First-principles data

At the r²SCAN+rVV10 level, the reaction MoCl5 → MoCl4* + Cl* at a full inhibitor layer of 1,2-ethanedithiol (bound by ethanedithiol + OH* → C2H5S2* + H2O; 2.7 per nm²) on amorphous Al2O3 surface bearing 7.2 OH groups per nm² (1.11 nm² cell) (remark: not checked against measurements; one patch of a glass that a learned potential made; the slab has a lower form) shows a reaction energy to the adsorbed products, relative to the separated reactants of -0.36 eV. According to rev-vdW-DF2//r²SCAN+rVV10, the reaction SiMe2(C2H4CF3)(NMe2) → SiMe2(C2H4CF3)* + NMe2* (SiMe2(C2H4CF3)(NMe2) = (dimethylamino)dimethyl(3,3,3-trifluoropropyl)silane) on bare TiN(100) surface (1.16 nm² cell) (remark: not checked against measurements) has a reaction energy to the adsorbed products, relative to the separated reactants of -0.32 eV. At the r²SCAN+rVV10 level, the reaction [C5H13O2Si]* + MoCl5 → Cl* + [C5H13O2Si]MoCl4* at a full inhibitor layer of trimethoxy(propyl)silane (bound by Si(nPr)(OMe)3 + H* → SiC5H13O2* + CH4O; 2.5 per nm²) on amorphous HfO2 surface bearing 6.7 OH groups per nm² (1.19 nm² cell) (remark: not checked against measurements; its electronic state is in doubt; one patch of a glass that a learned potential made) shows a reaction energy to the adsorbed products, relative to the separated reactants of 0.33 eV. At the HSE06-D3(BJ)//r²SCAN+rVV10 level, the reaction Mo(CO)3(cht·H)* + H2 → Mo(CO)2(cht·H)(H2)* + CO on amorphous TiO2 with 4.1 OH/nm² after O-H* + Mo(cht)(CO)3 → O-Mo(CO)3(cht·H)* (1.46 nm² cell) (remark: not checked against measurements; one patch of a glass that a learned potential made) shows a reaction energy to the adsorbed products, relative to the separated reactants of 0.56 eV, a net reaction energy with reactants and products at infinite separation of 0.92 eV and a byproduct desorption energy, E_des of 0.35 eV. At the optB88-vdW//r²SCAN+rVV10 level, the reaction [C6H6N]* + MoO2Cl2 → Cl* + [C6H6N]MoO2Cl* at a full inhibitor layer of aniline (bound by aniline → C6H6N* + ½ H2; 2.7 per nm²) on bare tungsten(110) (1.48 nm² cell) (remark: not checked against measurements) shows a reaction energy to the adsorbed products, relative to the separated reactants of -0.78 eV. At the r²SCAN+rVV10 level, the reaction Ru(tmm)(CO)3 → Ru(tmm)(CO)2* + CO* (Ru(tmm)(CO)3 = tricarbonyl(trimethylenemethane)ruthenium) at a full inhibitor layer of benzoic acid (bound by PhCOOH → C7H5O2* + ½ H2; 1.9 per nm²) on bare ruthenium(0001) (1.57 nm² cell) (remark: not checked against measurements; the inhibitors move aside, over an unknown barrier) shows a reaction energy to the adsorbed products, relative to the separated reactants of -0.88 eV. According to optB88-vdW//r²SCAN+rVV10, the reaction Ru(tmm)(CO)3 → Ru(tmm)(CO)2* + CO (Ru(tmm)(CO)3 = tricarbonyl(trimethylenemethane)ruthenium) at a full inhibitor layer of butylphosphonic acid (bound by BuPO3H2 → PC4H10O3* + H*; 2.8 per nm²) on wurtzite CoO(0001) with 5.7 bridging OH per nm² (a model of cobalt's native oxide) (1.40 nm² cell) (remark: not checked against measurements; a product has no bond to the surface, and might desorb; this method nearly closes the oxide's gap) has a reaction energy to the adsorbed products, relative to the separated reactants of 1.11 eV and a net reaction energy with reactants and products at infinite separation of 1.40 eV. According to ωB97M-V//r²SCAN+rVV10, the reaction N-[C6H12BO2]* + HfCl4 → N-HfCl3* + [C6H12BO2]Cl at a full inhibitor layer of pinacolborane (bound by HBpin + H* → BC6H12O2* + H2; 1.7 per nm²) on amorphous Si3N4 with 4.3 NH2 and 4.3 NH per 100 Å² of surface (1.16 nm² cell) (remark: not checked against measurements; its edge-sharing tetrahedra may be unusually reactive; one patch of a glass that a learned potential made; the slab has a lower form) has a reaction energy to the adsorbed products, relative to the separated reactants of -1.35 eV and a net reaction energy with reactants and products at infinite separation of -0.26 eV. At the rev-vdW-DF2//r²SCAN+rVV10 level, the reaction C6H6N* + H2O → aniline + OH* at a full inhibitor layer of aniline (bound by aniline + OH* → C6H6N* + H2O; 3.8 per nm²) on OH-terminated disordered RuO2 layer on Ru(0001) at 3.8 OH/nm², modelling native ruthenium oxide (1.57 nm² cell) (remark: r2SCAN+rVV10 missed its lab check on layers' densities and losses; its electronic state is in doubt; one patch of a glass that a learned potential made) shows a reaction energy to the adsorbed products, relative to the separated reactants of 0.15 eV and a net reaction energy with reactants and products at infinite separation of 0.86 eV. At the optB88-vdW//r²SCAN+rVV10 level, the reaction O-H* + Mo(cht)(CO)3 → O-Mo(CO)3(cht·H)* (Mo(cht)(CO)3 = tricarbonyl(cycloheptatriene)molybdenum) on hydroxylated m-ZrO2(-111) with 4.5 bridging OH/nm² (1.33 nm² cell) (remark: not checked against measurements) shows a reaction energy to the adsorbed products, relative to the separated reactants of -0.82 eV. According to rev-vdW-DF2//r²SCAN+rVV10, the reaction C4H11O3Si* + H2O → Si(nBu)(OH)3 + OH* at a full inhibitor layer of butyltrihydroxysilane (bound by Si(nBu)(OH)3 → SiC4H11O3* + ½ H2; 5.4 per nm²) on bare copper(111) (1.48 nm² cell) (remark: r2SCAN+rVV10 missed its lab check on layers' densities and losses) has a reaction energy to the adsorbed products, relative to the separated reactants of 0.41 eV, a net reaction energy with reactants and products at infinite separation of 1.33 eV and a byproduct desorption energy, E_des of 0.92 eV. According to r²SCAN+rVV10, the reaction O-H* + HfCl4 → O-HfCl3* + HCl at a full inhibitor layer of pyridine (bound by pyridine → C5H4N* + H*; 2.0 per nm²) on amorphous MoO3 with an OH density of 4.1 nm⁻², as a model of native Mo oxide (1.46 nm² cell) (remark: not checked against measurements; one patch of a glass that a learned potential made) has a net reaction energy with reactants and products at infinite separation of -1.07 eV. At the optB88-vdW//r²SCAN+rVV10 level, the reaction Mo(CO)6 → Mo(CO)5* + CO* at a full inhibitor layer of 3-hexyne (bound by hexyne → C6H9* + ½ H2; 3.3 per nm²) on bare Mo(110) (1.54 nm² cell) (remark: not checked against measurements) shows a reaction energy to the adsorbed products, relative to the separated reactants of -0.78 eV. According to HSE06-D3(BJ)//r²SCAN+rVV10, the reaction Si(OH)(OtBu)3 → C12H27O4Si* + H* (by O-H scission, and then H2O leaves to the gas; Si(OH)(OtBu)3 = tris(tert-butoxy)(hydroxy)silane) at a full inhibitor layer of (dimethylamino)trimethylsilane (bound by SiMe3(NMe2) + H* → SiC3H9* + C2H7N; 2.8 per nm²) on amorphous SiO2 surface bearing 4.1 OH groups per nm² (1.45 nm² cell) (remark: not checked against measurements; one patch of a glass that a learned potential made; the slab has a lower form) has a reaction energy to the adsorbed products, relative to the separated reactants of 2.11 eV and a net reaction energy with reactants and products at infinite separation of 2.16 eV. At the rev-vdW-DF2//r²SCAN+rVV10 level, the reaction Mo(PhEt)2 → Mo(PhEt)* + PhEt (Mo(PhEt)2 = bis(ethylbenzene)molybdenum) on amorphous Si2N2O (1.7 NH2/nm², 3.4 OH/nm², 3.4 NH/nm²) (1.18 nm² cell) (remark: not checked against measurements; a structure isn't fully relaxed; its edge-sharing tetrahedra may be unusually reactive; one patch of a glass that a learned potential made; the slab has a lower form) shows a net reaction energy with reactants and products at infinite separation of 1.59 eV. At the rev-vdW-DF2//r²SCAN+rVV10 level, the reaction HfCl4 → HfCl4* (between the inhibitors) at a full inhibitor layer of 3-hexyne (bound by hexyne → C6H9* + ½ H2; 3.2 per nm²), less one molecule per cell, on bare cubic TaN(100), distorted (1.54 nm² cell) (remark: not checked against measurements; its electronic state is in doubt; the ideal slab's distortion is peculiar to this cell) shows a reaction energy to the adsorbed products, relative to the separated reactants of -2.92 eV. At the optB88-vdW//r²SCAN+rVV10 level, the reaction [C6H5N]H* + Hf(NMe2)4 → [C6H5N]Hf(NMe2)3* + HNMe2 (Hf(NMe2)4 = tetrakis(dimethylamido)hafnium) at a full inhibitor layer of aniline (bound by aniline → C6H6N* + H*; 2.7 per nm²) on bare NiSi(010) surface, indexed in Pnma with b as the shortest axis (1.13 nm² cell) (remark: not checked against measurements; other bonds change too; the slab has a lower form) shows a reaction energy to the adsorbed products, relative to the separated reactants of -0.90 eV and a net reaction energy with reactants and products at infinite separation of -0.02 eV. According to optB88-vdW//r²SCAN+rVV10, the reaction Ge-H* + MoOCl4 → Ge-MoOCl3* + HCl on Ge(100)-(2×1), with one H on each dimer atom (1.28 nm² cell) (remark: not checked against measurements) has a reaction energy to the adsorbed products, relative to the separated reactants of -0.64 eV, a net reaction energy with reactants and products at infinite separation of -0.37 eV and a byproduct desorption energy, E_des of 0.27 eV. At the r²SCAN+rVV10 level, the reaction Hf(NMe2)4 → C8H23HfN4* + H* (by C-H scission; Hf(NMe2)4 = tetrakis(dimethylamido)hafnium) at a full inhibitor layer of butylphosphonic acid (bound by BuPO3H2 → PC4H10O3* + ½ H2; 4.8 per nm²), less one molecule per cell, on bare platinum(111) (1.67 nm² cell) (remark: not checked against measurements; other bonds change too; the reference layer relaxed to a lower form) shows a reaction energy to the adsorbed products, relative to the separated reactants of -3.23 eV. According to r²SCAN+rVV10, the reaction O-H* + MoCp2H2 → O-MoH(C5H5)2* + H2 (MoCp2H2 = bis(cyclopentadienyl)dihydridomolybdenum) on amorphous Ta2O5 surface bearing 4.7 OH groups per nm² (1.27 nm² cell) (remark: not checked against measurements; a structure isn't fully relaxed; one patch of a glass that a learned potential made; the slab has a lower form) has a reaction energy to the adsorbed products, relative to the separated reactants of -1.18 eV, a net reaction energy with reactants and products at infinite separation of -1.10 eV and a byproduct desorption energy, E_des of 0.07 eV. According to optB88-vdW//r²SCAN+rVV10, the reaction Ru(C6H6)(chd·H)* + H2 → Ru(chd·H)(H2)* + C6H6 (with the co-reactant's H-H bond parted) on amorphous WO3 with 4.1 OH per nm² (a model of tungsten's native oxide), carrying the product of O-H* + Ru(C6H6)(chd) → O-Ru(C6H6)(chd·H)* (1.46 nm² cell) (remark: not checked against measurements; one patch of a glass that a learned potential made) has a net reaction energy with reactants and products at infinite separation of 0.25 eV. According to optB88-vdW//r²SCAN+rVV10, the reaction C4H9S* + H2 → BuSH + H* at a full inhibitor layer of butanethiol (bound by BuSH → C4H9S* + H*; 5.1 per nm²) on bare C54-TiSi2(001) slab (1.57 nm² cell) (remark: r2SCAN+rVV10 missed its lab check on layers' densities and losses; the slab has a lower form) has a reaction energy to the adsorbed products, relative to the separated reactants of 0.42 eV, a net reaction energy with reactants and products at infinite separation of 2.05 eV and a byproduct desorption energy, E_des of 1.64 eV. According to optB88-vdW//r²SCAN+rVV10, the reaction Si-H* + MoOCl4 → Si-(MoOCl4·H)* on (110) face of silicon in which every outermost atom carries one hydrogen atom (1.25 nm² cell) (remark: not checked against measurements) has a reaction energy to the adsorbed products, relative to the separated reactants of -0.38 eV. At the r²SCAN+rVV10 level, the reaction Hf(NMe2)4 → C8H23HfN4* + H* (by C-H scission, on the surface's metal atoms; Hf(NMe2)4 = tetrakis(dimethylamido)hafnium) on bare β-Mo2N(001) (1.44 nm² cell) (remark: not checked against measurements; its electronic state is in doubt; r2SCAN+rVV10's magnetism here may be an artefact; the slab has a lower form) shows a reaction energy to the adsorbed products, relative to the separated reactants of -4.35 eV.